Computed values

Crystal, Symmetry, Functional, Average volume per atom [Å3/atom]
Cu2Mn3Te4, I-42m, r2SCAN+rVV10, 25.5